PBE+D3(BJ) predicts that Al$_2$SeS [P$\bar{6}$m2] has a lowest optical phonon frequency at Γ (imaginary shown as negative) of 25.34 cm-1, an average high-frequency dielectric constant of 6.418, an isotropically averaged refractive index n(λ → ∞) of 2.533 and an extraordinary minus ordinary refractive index of -0.320.
GW (G₀W₀@PBE) predicts that ZnCdS$_2$ [P3m1] has a calculated band gap of 2.30 eV.